When SbF₃ (space group No. 225) is calculated with DFT (LDA) (remark: doubtful), the reciprocal of the direction-averaged inverse hole effective mass is 0.724 m₀.
We ran r2SCAN+rVV10 on Sr₂ZrRuO₆ (space group No. 87) ((001) biaxial strain, ε = -4.5%) and found that its spin polarization near the Fermi level is -100 % and its maximum spin magnetic moment on a single atom is 1.444 μB.
We ran HSE06@PBE on InGa₄AlAs₆ (space group No. 156) (uniaxial strain ∥ [0001]: -1%) and found that its calculated E_gap is 1.03 eV.
We ran DFT (PBEsol) on ScCu₂InO₄ (space group No. 164) and found that its elastic stiffness c33 is 366.1 GPa, its elastic stiffness c44 is 18.60 GPa, its polycrystalline Poisson's ratio ν (Hill average) is 0.366, its longitudinal wave speed cL in a polycrystal is 5.958 km s⁻¹, its isotropic aggregate VS is 2.740 km s⁻¹ and its ΘD (elastic) is 389.6 K.
We ran DFT (PBE) on ZrTaCN (space group R3m) (+4.5% biaxial strain in the (0001) plane) and found that its lattice constant a is 3.353 angstrom, its length of lattice vector c is 15.31 angstrom, its D_calc is 9.965 g/cm^3, its mean nearest-neighbor separation is 2.291 angstrom, its shortest center-to-vertex distance in the Zr coordination polyhedron is 2.341 angstrom and its maximum distance from Zr to its first-shell neighbors is 2.370 angstrom.
When ordered NiGe₀.₂₅Si₀.₇₅ (space group No. 146) is calculated with PET-OMat-S (machine-learned potential), the formation enthalpy is -0.32 eV/atom.
We ran DFT (PBEsol) on MnCoPt4Al2 (space group R-3m) and found that its formation enthalpy is -0.55 eV/atom.
We ran DFT (PBE) on a sheet of CoBr2 (+3% biaxial strain in its plane) and found that its ionization energy is 5.98 eV.
When TiNiSi₂ (space group No. 123) is calculated with SevenNet-l3i5 (machine-learned potential), the elastic stiffness c44 is 64.60 GPa and the polycrystalline Poisson's ratio ν (Hill average) is 0.324.
When In6AlPAs6 (space group Cm) (-1% biaxial strain in the (010) plane) is calculated with DFT (r2SCAN), the volume is 26.8 Å³/atom.
We ran PW91 on L12 TaRh₃ (space group No. 221) and found that its formation enthalpy is -0.60 eV/atom.
When ordered Cd₀.₅Zn₀.₅S (space group No. 46) (biaxially strained by -4.5% in the (100) plane, cell otherwise fixed) is calculated with HSE06@PBE, the calculated smallest direct gap is 2.629 eV.